Calculated properties

r²SCAN run on lithium fluoride LiF (Pnma) finished: crystal density = 2.52 g/cc, decomposition energy ΔEd (compound minus competing phases) = 66 meV per atom, atomization energy per atom = 4.33 eV/atom; vs measured: LiF (NaCl structure, Fm-3m): cohesive energy = 4.39 eV per atom; LiF (rock salt, Fm-3m): density = 2.639 g/cm³ (X-ray)
r²SCAN run on zirconium telluride Zr₁₉Te₂₀ (Pm) finished: crystal density = 7.33 g/cc, decomposition energy ΔEd (compound minus competing phases) = 20 meV per atom, atomization energy per atom = 4.96 eV/atom, electronic DOS g(EF) = 0.22 per eV per atom
r²SCAN run on lanthanum silicide La₂Si (I4/mcm) finished: crystal density = 5.51 g/cc, decomposition energy ΔEd (compound minus competing phases) = 75 meV per atom, atomization energy per atom = 4.70 eV/atom, electronic DOS g(EF) = 0.47 per eV per atom
r2SCAN+rVV10 run on Ga₂Al₂Ge₄TeSe₃ (R3m) finished: crystal density = 4.69 g/cc, decomposition energy ΔEd (compound minus competing phases) = 31 meV per atom, atomization energy per atom = 3.83 eV/atom
r2SCAN+U run on lithium nickel oxide Li₂Ni₃₁O₃₂ (Cmmm) finished: crystal density = 6.59 g/cc, decomposition energy ΔEd (compound minus competing phases) = 27 meV per atom
r2SCAN+U run on ilmenite-type CuVO₃ (R-3) finished: crystal density = 5.47 g/cc, decomposition energy ΔEd (compound minus competing phases) = 12 meV per atom
r²SCAN run on Ba2Ag2Te3 (C2/m) finished: crystal density = 5.94 g/cc, atomization energy per atom = 3.62 eV/atom
r²SCAN run on lithium zinc tin sulfide Li₂Zn₃SnS₆ (P-42₁m) finished: crystal density = 3.49 g/cc, decomposition energy ΔEd (compound minus competing phases) = 22 meV per atom, atomization energy per atom = 3.39 eV/atom
r²SCAN run on ZnBe2S3 (P31) finished: crystal density = 3.11 g/cc, decomposition energy ΔEd (compound minus competing phases) = 19 meV per atom, atomization energy per atom = 4.11 eV/atom
r²SCAN run on AcHO (P4/nmm) finished: crystal density = 7.73 g/cc, decomposition energy ΔEd (compound minus competing phases) = 6 meV per atom, atomization energy per atom = 5.26 eV/atom
r²SCAN run on tantalum silicide Ta₂Si (I4/mcm) finished: crystal density = 13.48 g/cc, atomization energy per atom = 7.47 eV/atom, electronic DOS g(EF) = 0.474 per eV per atom; vs measured: density = 13.54 g/cm³ (tetragonal, X-ray density)
r²SCAN run on intermetallic KTi₂Ta₄Bi₂ (I4/mmm) finished: crystal density = 10.86 g/cc, decomposition energy ΔEd (compound minus competing phases) = 40 meV per atom, atomization energy per atom = 5.34 eV/atom, electronic DOS g(EF) = 0.83 per eV per atom